Computed values

According to DFT-PBEsol, ordered K2Cd0.5Zn0.5Sn (space group C2/m) (C2/m site ordering, fraction of unlike pairs = 33%) has an energy relative to the C2/m ordering with 100% unlike pairs of 0.052 meV/atom.
At the DFT-r2SCAN level, InAl2P2As (space group P3m1) shows a heat of formation of -0.55 eV atom⁻¹.
According to BLYP, CdCoOS (space group P4/nmm) has an electronic DOS in a window of about ±0.2 eV centered on the Fermi energy of 0.892 states/eV per atom, a spin polarisation in the vicinity of the Fermi level of -67.32 % and a maximum local spin moment of 2.012 μB.
According to DFT-r2SCAN, AgZn5 (space group Cmmm) (+2.4% biaxial strain in the (001) plane, other dimensions held) has an electronic DOS in a window of about ±0.2 eV centered on the Fermi energy of 0.284 states/eV per atom and an average in-plane normal stress (+ tensile, − compressive) of 4.310 GPa.